Computed values

| compound | symmetry | case | method | remark | result |
|---|---|---|---|---|---|
| reaction Ru(cymene)(chd)* → Ru(cymene)* + chd* on Ru(10-15) precovered with 11.8 H per nm² | - | 1.69 nm² cell, chd: 1,3-cyclohexadiene, cymene: p-cymene | harmonic transition-state theory on rev-vdW-DF2 | this method missed its lab check on clean surfaces' barriers; the barrier may be far too high, as the path may not begin at the reactant's lowest pose; may be too fast, as any rise to the separated fragments isn't counted | log₁₀ of the reaction probability per gas-surface collision at 300 °C, without blocking by the layer 0.0 |
| magnesium monoxide | - | scandium–boron defect pair (Sc_{Mg}–B_{Mg}), charge +1, Cs symmetry, local vibrational mode: the highest of 3 | PBEsol at r2SCAN's lattice | its lab check passed, but had no case like this | harmonic vibrational frequency 709 cm⁻¹ |
| Pd5 cluster on Pt(111) | - | no chemical reaction with the support | PBEsol | the same calculation in r2SCAN+rVV10 missed its lab check | E(heaped or upright) − E(flat-lying) 0.86 eV |
| amorphous In-Ga-Zn oxide (In:Ga:Zn = 1:4:1) | - | O atom (bonded to 1 In, 1 Ga and 1 Zn at 1.82 to 2.08 Å), defect-free, quenched sample 8 | r2SCAN with semicore states | such values missed their lab check; a learned potential made the glass | oxygen-17 quadrupolar coupling C_Q 4.84 MHz |
| non-crystalline SiOₓ of composition x = 1.75 (Si40O70 cell) | - | reaction Si-Si + NH3 → Si-NH2 + H-Si of one molecule with one Si-Si bond, one typical bond, r = 2.31 Å, attacked Si with CN_O = 3 and CN_Si = 1, leaving Si with CN_O = 3 and CN_Si = 1, leaving-atom angles to the bond 104°/112°/113° | transition-state theory on r2SCAN+rVV10 | not checked against measurements; the glass is a bond-switching model; other bonds change too; includes the molecule's move from another atom, where it may react more easily; no tunnelling or back reaction | lg A at 25 °C (prefactor A in s⁻¹, incl. ZPVE contribution) 15.4; log10 of the rate constant in s⁻¹ from the pre-reaction complex at 400 °C -7.5; lg A at 400 °C (prefactor A in s⁻¹, incl. ZPVE contribution) 14.1; log10 of the rate constant in s⁻¹ from the pre-reaction complex at 900 °C 1.3; lg A at 900 °C (prefactor A in s⁻¹, incl. ZPVE contribution) 13.7 |
| the reaction SiH2I2* → SiH2I* + I* on Si-terminated C54-TiSi2(111) precovered with 10.3 CH3 per nm² | - | 1.36 nm² cell | harmonic transition-state theory on RPBE//rev-vdW-DF2 | the layer has a lower arrangement that the search missed; the surface itself rearranges; counts from the reactant's rearranged layer; may include a further rebuilding of the surface; the barrier may be too low, as DFT didn't follow the whole path | log₁₀ of the reaction probability per gas-surface collision at 300 °C, without blocking by the layer -22.3 |
| aluminium nitride | - | vacancy–hafnium defect pair (V_{N}–Hf_{Al}), spin-polarized, total moment 0 μB at charge state +2 and 1 μB at charge state +1 | DD-r2SCAN | the pair isn't bound at some charges | mass-weighted structural difference ΔQ = (Σ mi ΔR_i²)^½ between charge states +2 and +1 1.56 amu^½ Å; ΔR_max between charge states +2 and +1 0.13 angstrom |
| a-In–Ga–Zn–O with cation ratio In:Ga:Zn = 2:3:1 | - | hydroxyl's H at interstitial H (charge +1) | r2SCAN | such values missed their lab check, which had only other elements; a learned potential made the glass; some sites aren't minima in HSE06; some sites include a lasting rearrangement of the glass | average absolute value of C_Q(²H) across 34 sites 0.239 MHz; ²H C_Q magnitude (min. of 34 sites) 0.143 MHz; magnitude of the ²H NQCC C_Q, highest of 34 sites 0.285 MHz; standard deviation (1σ) of the magnitude of the ²H quadrupolar coupling constant C_Q over 34 sites 0.038 MHz; mean ²H abs(C_Q), 4 sites whose O is bonded to 2 Ga 0.252 MHz; average absolute value of C_Q(²H) across the 3 O–H sites whose O has 2 In and 1 Zn bonded neighbors 0.232 MHz |
| amorphous In-Zn oxide (In:Zn = 2:1) | - | In atom (bonded to 5 O at 2.07 to 2.23 Å) (the lower in coupling of 2 such), defect-free, quenched sample 5 | LAK on r2SCAN geometries | such values missed their lab check, which had only other elements; a learned potential made the glass | C_Q(¹¹⁵In) -245 MHz |
| a-In-Zn-O (cation ratio In:Zn = 5:1) | - | Zn atom (bonded to 4 O; 3.07 Å from the defect) at interstitial H (charge -1; as H on metal; nearest metals Zn at 1.7 Å, In at 2.2 Å, In at 2.4 Å, Zn at 3.1 Å and In at 3.1 Å) | LAK on r2SCAN geometries | such values missed their lab check; a learned potential made the glass; usually not the lowest form at this charge; includes a lasting rearrangement of the glass | ⁶⁷Zn NMR quadrupolar coupling parameter C_Q 28.0 MHz |
| hexagonal pentatitanium trisilicide | P63/mcm, no. 193 | chlorine hopping between interstitial positions, highest-lying saddle-point configuration for chlorine migration in the [001] direction, 3-fold coordinated by titanium | r2SCAN | - | minimum Cl-Ti distance 2.23 angstrom; separation of the chlorine atom from the closest ideal Cl-neighboring titanium lattice site 1.86 angstrom; site-to-site distance d for the Cl jump 2.56 angstrom |
| the reaction Si3H8* → SiH3SiHSiH3* + H* on Si-terminated IrSi(011) (axes b < a < c) precovered with 5.1 F per nm² | - | 1.57 nm² cell | optB88-vdW//rev-vdW-DF2 | the same calculation in rev-vdW-DF2 missed its lab check on clean surfaces' barriers; a bond is so stretched that an adsorbate may be little more than its pieces; an adsorbed state may be short-lived; the saddle is mainly another motion than the bond's breaking | transition-state energy relative to the separately adsorbed products 1.52 eV |
| α-cristobalite SiO2(101) at a hydroxyl coverage of 4.9 nm⁻² (one OH per silanol Si) | - | reaction O-H* + Al(iBu)3 → O-Al(iBu)2* + isobutane (first ligand exchange), lateral cell size 1.63 nm² | r2SCAN+rVV10 | this method missed its lab check on barriers | forward barrier from the adsorbed state 0.51 eV; transition state energy ETS referenced to the non-interacting reactants -0.96 eV; reverse barrier height measured from the adsorbed product state 2.02 eV; overall energy barrier including desorption (largest rise from any state to a subsequent one) 0.51 eV |
| the aqueous cleavage of the Hf-N bond of HfF3-NH2 (a cluster model of the oxidised surface of a nitride of Hf) by HF | - | 3 further explicit waters, etchant at 1 mol/L, a path on which the metal first binds the new group | PBE0-D3(BJ)/SMD//B3LYP-D4 | this method missed its lab check; the change with temperature is unreliable; the metal has fewer neighbors than in many solids, so may react far more easily than its film; the metal may hold too few waters; ωB97M-V's barriers on metals are below measured ones | per-bond log10 TST rate (rate in s⁻¹) for 1 M etchant at T = 80 °C 5.1 |
| β-gallium sesquioxide | - | chlorine–calcium defect pair (Cl_{O}–Ca_{Ga}), charge +1, spin 1/2, on the O site with 3 Ga at a mean 1.91 Å and the Ga site with 6 O at a mean 2.00 Å, about C1 symmetry, nucleus: Ca with 5 O at 2.11 to 2.36 Å and 1 Cl at 2.55 Å, part of the defect, 2.36 Å from the atom with the most spin | r2SCAN on HSE06 geometries | the sign means little, as η is near 1 | calcium-43 NQCC -4.05 MHz |
| clean Si0.25Ge0.75(001)-2×1 | - | band of the antisymmetric Si-Cl stretch of Cl bonded to Si (one mode per cell) at the reacting site after the step SiH2Cl2(g) → SiHCl2* + H* (at the two atoms of one dimer (bare Si and bare Si)), A_cell = 2.5 nm² | r2SCAN+rVV10 | not checked against measurements; the product may have lower forms | infrared intensity I⊥ (per cell, field perpendicular to the surface plane) 0.6 km/mol |
| Ge-substituted R3m InGaZnO4 (In-site fraction 4%, dopant density 4.9×10²⁰ cm⁻³) | - | Ga and Zn ordered into separate layers, periodic impurities in the neutral charge state, lattice vectors from r2SCAN before doping, SOC off | r2SCAN | the same calculation in HSE06 missed its lab check | height of the Fermi level above the valence band top 2.467 eV; energy upshift ΔE of the fundamental absorption edge 0.725 eV; optical effective mass of electrons m*_opt 0.357 m_0; unscreened plasma energy ħω_p 1.38 eV |
| hydroxylated rutile SnO2(110) with 4.7 terminal OH and 4.7 μ-OH per nm² | - | reaction O-ZnEt* + H2O → O-Zn(OH)* + C2H6 (co-reactant's ligand exchange; following O-H* + ZnEt2 → O-ZnEt* + C2H6; the grafted Zn is bonded to one O and one OH of the surface), lateral cell area of 1.29 nm² | HSE06-D3(BJ)//r2SCAN+rVV10 | r2SCAN+rVV10 missed its lab check on barriers; a lower path may exist; other bonds change too; sensitive to the slab's thickness | reverse reaction barrier relative to the adsorbed product state 1.59 eV |
| fluorinated bixbyite In2O3(111) bearing 3.4 F per nm² in bridging sites | - | recoil ejection of F from the surface, PKA: outermost F, 2 F-In bonds to the surface, polar angle 25° from the outward normal, random unblocked azimuth, 1.78 nm² cell, 0 K | r2SCAN+rVV10 on r2SCAN geometries | not checked against measurements | energy to remove a neutral F atom to infinity without relaxation 5.24 eV |
| MnCl2(10-14) | - | reaction Mn(SMe2)* + 2 Cl* → Mn vacancy + MnCl2(SMe2)(g) at a top Mn atom (originally bonded to 5 Cl), A = 1.58 nm² per surface cell | rev-vdW-DF2//r2SCAN+rVV10 | not checked against measurements | desorption energy of the volatile etch product 2.34 eV |
| hexagonal zinc monoxide | P63mc, no. 186 | hexagonal wurtzite, one-dimensional strain perpendicular to (0001), lateral cell dimensions kept constant | PBEsol | - | true axial stress σt under 15% tensile strain 22.0 GPa; true axial stress σt under 18% tensile strain 11.4 GPa |
| W(110) with 7.1 nm⁻² of Cl added to the clean surface | - | one impact of a neutral 25 eV Ar atom, incident at 0° to the surface normal, trajectory 1.48 Å from Cl (height 1.9 Å above the top) and 0.57 Å from a top-level W, 0 K slab, snapshot at peak projectile force | r2SCAN+rVV10 on r2SCAN geometries | not checked against measurements; one trajectory, not a mean | potential energy referenced to the undisturbed surface and a distant projectile 11.93 eV |
| a-In-Zn-O (cation ratio In:Zn = 1:1) | - | O atom (bonded to 4 In at 2.03 to 2.32 Å), pristine, quenched model 6 | r2SCAN with semicore states | such values missed their lab check; a learned potential made the glass | oxygen-17 quadrupolar coupling C_Q -4.48 MHz |
| gallium monophosphide | - | substitutional beryllium impurity at the gallium site (Be_{Ga}), optimal growth conditions for doping, Be at -0.23 eV and Ga at -0.56 eV on a chemical-potential scale where the pure elements are 0 | r2SCAN with HSE06 band edges | not checked against measurements | E_form at the VBM (q = -1) 0.95 eV; defect formation energy at mid-gap -0.18 eV |
| MoO2Br2 adsorbed on silicon-terminated Mo3Si(110) after deposition of 8.9 at./nm² of silicon | - | lateral cell area: 1.35 nm² | rev-vdW-DF2 | this method missed its lab check on clean surfaces; it may split as it lands | change in E_ads with respect to the pristine surface (positive = less strongly bound) 0.70 eV |
| polar orthorhombic (Pca21) Hf0.5Zr0.5O2 with Pr on 6.25% of the cation sites and compensating vacancies on 1.56% of the O sites | - | stress-free, one quasi-random Hf15Zr15Pr2O63 cell | HSE06 | - | mean static dielectric constant at fixed strain 23.5; static relative permittivity εr along the long axis a at constant strain 20.4; static dielectric tensor component ε22 at constant strain 24.6; static relative permittivity εr along the polar c-axis at constant strain 25.5 |
| ligand exchange reaction [CuBr(H2O)4]⁺ + Br⁻ → [CuBr2(H2O)3] + H2O in water | - | - | r2SCAN-D4/SMD//B3LYP-D4 with no outer waters | the same calculation in ωB97M-V/SMD missed its lab check; the method's mean absolute error on like measurements is 10.1 log units | common logarithm of the equilibrium binding constant at 25 °C 7.3 |
| hexagonal Ta5N6 | P63/mcm, no. 193 | iridium hopping between interstitial positions | r2SCAN | - | Bader charge of Ir in the lowest-energy configuration -0.18 e; m_Ir, lowest-energy state 0 Bohr magnetons; relaxation volume Ω_rel of the lowest-energy state 16.6 Å³; shortest Ir–N interatomic distance in the most stable configuration 1.98 angstrom; shortest Ir–Ta interatomic distance in the most stable configuration 2.57 angstrom |
| monocation [Ga(C7H4O3)(H2O)4]⁺ in water solution | - | octahedral, singlet, ligand bound by 1 carboxyl O and 1 phenolic O; ligand, in any protonation state: salicylate | B3LYP-D4/C-PCM with 12 explicit outer waters | - | dav(Ga–O_carboxyl) 1.930 angstrom; d_mean(Ga–O_phenolic) 1.931 angstrom; average Ga–OH₂ bond length 2.018 angstrom; total number of HBs donated to the outer solvating waters 8; number of hydrogen bonds donated to the solute by outer-shell water molecules 4 |
| hexagonal AlTa2C | P63/mmc, no. 194 | V_Al–F complex, 2 Al and 2 Ta around the fluorine atom | r2SCAN+rVV10 on rescaled r2SCAN geometries | not checked against measurements | interstitial F–vacancy binding energy without zero-point correction (positive = attractive) 1.16 eV; Eb(F–vacancy) for interstitial F (positive = bound, incl. r²SCAN ZPE) 1.15 eV |
| alpha-aluminum(III) oxide | R-3c, no. 167 | substitutional chromium impurity at the aluminum site (Cr_{Al}), charge -2, spin 5/2, about C3 symmetry, nucleus: Al with 6 O at 1.83 to 1.99 Å, 3.24 Å from the atom with the most spin, mean of 3 alike | DD-PBE0 on HSE06 geometries | - | ²⁷Al nuclear quadrupole coupling constant (NQCC) -7.48 MHz; spin density integrated over the atom's Voronoi cell 0.003 electrons |
| amorphous In-Ga oxide (In:Ga = 1:1) | - | O atom (bonded to 3 Ga; 2.48 Å from the defect) at an O vacancy holding two H (charge +2; as one H on metal and a hydroxyl; the missing O was bonded to 2 In and 2 Ga; nearest metals Ga at 2.0 Å, In at 2.3 Å, Ga at 2.3 Å, In at 3.0 Å and In at 3.3 Å) | r2SCAN | not checked against measurements; a learned potential made the glass; without the cell's charged background, about 0.2 eV higher per unit of positive charge; with the core hole its sign may differ | initial-state O 1s core-level shift (CLS) from the mean O binding energy in the defect-free film 0.67 eV; initial-state chemical shift of the O 1s XPS binding energy from the same atom's defect-free value 0.51 eV |